DFT results

Calculations on an ordered monolayer of the carboxylic acid C7H6O2 (R-COOH → RCOO* + ½ H2, R = phenyl) on bare Cu(111) surface (5.21 molecules per nm², 2 per cell) with r2SCAN+rVV10 on rev-vdW-DF2 geometries (remark: not checked against measurements) yield a per-molecule reaction energy ΔEr (from the uncoated surface and gaseous reactant, ΔEr < 0 favorable) of -1.13 eV and a bare-surface work function Φ0 of 4.97 eV.